Computed values

Within r2SCAN, Zr6MnTe2 in P-62m is found to have a modulus of rigidity of 53 GPa and a Young modulus of 136 GPa.
the (201) orthorhombic CuCdAlTe₃ surface in C222 was studied in r2SCAN, where its specific surface energy equals 0.37 J/m2.
Within r²SCAN+rVV10, the (11-22) hexagonal Rb₃Se₂S surface in P-62m (remark: may be polar) is found to have a specific surface energy of 0.36 J/m2.
monoclinic Sb₄P₃S in Pm was studied in r²SCAN+rVV10, where its heat of formation equals 0.08 eV per atom.
Within r²SCAN+rVV10, trigonal MnHfI₆ in P-31c is found to have a volume of 37.3 Å3/atom.
monoclinic Sr₄Cu₂O₇ in P2₁/c was studied in r²SCAN+U, where its a-axis lattice thermal conductivity κ_lat at 300 K (r2SCAN+U, phonon BTE) equals 4.34 W/mK, its κ_lat,b (300 K, BTE, r²SCAN+U) equals 3.31 W/mK, its c-axis lattice thermal conductivity at 300 K from the Boltzmann transport equation with r2SCAN+U equals 3.57 W/mK, its maximum directional κL at 300 K from the r2SCAN+U phonon Boltzmann transport equation equals 4.43 W/mK, its Λ50 (r2SCAN+U phonon BTE, 300 K) equals 34.6 nm and its r2SCAN+U BTE mean phonon thermal conductivity at 300 K neglecting phonon-isotope scattering equals 3.78 W/mK.
Within HSE06+D3, BaSnTeO6 in P312 is found to have a net magnetization of 0.00 μB per atom.
Within r²SCAN with independent particles and HSE06's gap, where absorption reaches 1 per μm, aluminum nitride (AlN) is found to have a photon energy at α = 1 × 10⁴ cm⁻¹ of 5.69 eV.
Ta2Cr2C3 in R-3m was studied in PBEsol, where its crystallographic density Dx equals 11.29 g cm⁻³, its E_hull (compound itself excluded from the hull) equals 92 meV/atom and its total density of states (TDOS) at EF equals 0.49 per eV per atom.
Within r²SCAN+rVV10, the (111) surface of Bi3Se2S2 in C2/m (remark: perhaps lowered by a distortion) is found to have a specific surface energy of 0.16 J/m2.
γ-trititanium pentoxide was studied in r²SCAN, with independent particles, where its imaginary part of the film's refractive index at 248 nm equals 0.90 and its n (film, λ = 248 nm) equals 2.79.
Within phonons alone in r²SCAN, at 300 K, tetragonal ScZr₄N₄ in I4/m is found to have an electron λ_mfp (300 K, r2SCAN, any SOC correction applied) of 5.0 nm and a phonon contribution to the electrical resistivity at 300 K of 34.95 μΩ-cm.